PET-MAD-S 1.6 (machine-learned potential) gives ordered Sn0.125Ge0.125Si0.75 in #160 an elastic constant C44 of 40.85 GPa, a Poisson's ratio (Hill average) of 0.256, a Vickers hardness (empirical estimate) of 6.824 GPa, a longitudinal speed of sound in a polycrystal of 6.381 km/s, a transverse speed of sound in a polycrystal of 3.655 km/s and an elastic Debye temperature of 430.9 K.
CHGNet 0.3.0 (machine-learned potential) gives wurtzite GaP in P63mc (-1% biaxial strain in the (10-10) plane) a lowest optical phonon at the zone centre (negative if imaginary) of 60.74 cm⁻¹.
revPBE gives BiPbSbTe4 in #119 (at 2 GPa) a calculated band gap of 0.00 eV.
MACE-MPA-0 (machine-learned potential) gives CoFeP in #38 a bulk modulus of 198 GPa.
DFT (PBEsol) gives AlGa5As6 in #156 (biaxially strained by +2.4% in the (0001) plane, cell otherwise fixed) a mean distance to the nearest neighbour of 2.472 Å, a shortest distance from As to its first shell of neighbours of 2.468 Å and a longest distance from As to its first shell of neighbours of 2.501 Å.
DFT-LDA gives a two-dimensional crystal of Al6Te3SeS2 (remark: doubtful) an electron affinity of 4.12 eV.
r2SCAN meta-GGA predicts that NbTa2TiN4 in #10 has a shortest distance from Ta to its first shell of neighbours of 2.155 Å and a longest distance from Ta to its first shell of neighbours of 2.216 Å.
DFT-LDA predicts that tetragonal stannous oxide has an elastic constant C13 of 15.86 GPa, an elastic constant C33 of 42.54 GPa, an elastic constant C44 of 28.44 GPa and a Poisson's ratio (Hill average) of 0.235.